DFT results

Q: What does r2SCAN+rVV10 give for C13H16N2S (space group P-1)?
A: The V/N is 9.3 Å^3/atom.

Q: What does r²SCAN give for CuGa2Sr3 (space group Pnma)?
A: The V/N is 30.5 Å^3/atom.